r2SCAN+rVV10 gives a gain peak (mostly the O-H stretch of hydrogen-bonded OH bonded to Si; the lower in wavenumber of 2 such) in the infrared difference spectrum (after less before, reacting groups only, field normal to the surface, 20 cm-1 line width) of the step Ge-O-H* + Hf(NMe2)4 → Ge-O-Hf(NMe2)3* + HNMe2 (earlier: GeCl4 binds at O-H and loses Cl as HCl, then H2O replaces the grafted group's Cl with OH, releasing HCl (three times)) on α-cristobalite SiO2(101) slab bearing 4.9 single silanols (≡Si-OH) per square nanometer of surface (cell area 1.6 nm²) (remark: not checked against measurements; the product may have lower forms) a per-cell gain in infrared absorption intensity, given as that of one equally tall line of 300 km/mol.
r2SCAN+rVV10 gives the band of the Al-N stretch of NH2 bonded to Al and Hf (2 modes per cell) at the reacting site after the step N-H* + N-Hf(NH2)3* → (N)2Hf(NH2)2* + NH3 (earlier: HfCl4 binds at N-H and loses Cl as HCl, then NH3 replaces the grafted group's Cl with NH2, releasing HCl (three times)) on AlN(10-10) with NH2 and H coadsorbed one per site on all first-layer Al and N atoms respectively (cell area 0.9 nm²) (remark: not checked against measurements; the product may have lower forms) a per-cell infrared absorption intensity for light polarized normal to the surface of 5.5 km/mol.
HSE06 predicts that substitutional Mo on the Zn site (Mo_Zn) in wurtzite OZn (spin magnetic moments of 0 and 1 μB in charge states +4 and +3, respectively) (remark: an unsure charge correction; such energies were too low in their lab check) has a vertical emission energy for radiative capture of an electron by the defect in charge state +4 of 0.96 eV and a vertical photoionization energy for hole emission from charge state +4 of 1.58 eV.
r2SCAN+rVV10 gives antipolar o-HfO2 (Pbca) with 6.25% Gd cation substitution compensated by 1.56% vacancies on the O sublattice (in-plane cell vectors of the polar phase's (111) plane scaled by +1% biaxial strain, own orientation of lowest energy, one special quasi-random Hf30Gd2O63 cell) (remark: not checked against measurements) a pseudocubic lattice parameter, shortest axis of 5.067 Å, a pseudocubic lattice parameter bpc, with apc ≤ bpc ≤ cpc of 5.093 Å and a length of the longest pseudocubic cell edge of 5.250 Å.